Calculated properties

Formula, Space group, System, Theory, Remark, Result
O vacancy in the vicinity of the a-InGaZnO4/a-SiO2 interface (model no. 2), -, "6.4 Å into the amorphous InGaZnO4 from interface 2, total charge +2, reaction: H in the O vacancy + H on a nearby anion → the vacancy + H2", HISS + transition-state theory with a kT/h prefactor, one path at one site in one model; not checked against measurements, log10 of the zero-point-energy-corrected forward reaction frequency in Hz (s⁻¹) at 125 °C -2.9; log10 of the zero-point-energy-corrected forward reaction frequency in Hz (s⁻¹) at 400 °C 3.8; zero-point-corrected log10 of the reverse reaction rate in s⁻¹ at 125 °C 6.9; zero-point-corrected log10 of the reverse reaction rate in s⁻¹ at 400 °C 9.6
"amorphous multicomponent oxide with In, Ga and Zn cations in a mole ratio of 2:2:1", -, "O atom (neighbours Ga at 1.89 Å (which has 5 O), In at 2.06 Å (6 O), In at 2.25 Å (5 O)), melt-quench model no. 6, without defects", LAK ΔSCF on r²SCAN geometries, not checked against measurements; a learned potential made the glass, ΔE_B(O 1s) with respect to the pristine-film O average -0.24 eV
wurtzite AlN with 25% Mg and 12.5% Ta on the cation sublattice, -, "film orientation (0001), biaxial strain +2%, one Al30Mg12Ta6N48 SQS, switching path: uniform, via layered hexagonal", r²SCAN+rVV10, -, average volume per cation in the transition-state structure 20.39 Å3; c/a at the transition state 1.332; calculated band gap (at the transition state) 1.0 eV
Al3Nb, I4/mmm, "interstitial F, D022 structure", RPBE + defect scattering theory, "not checked against measurements; only the initial slope, as a whole at.% may add far less; may not be converged with the cell's size", "average residual resistivity per at.% over crystal directions, dilute limit 31.8 μΩ cm per at.%"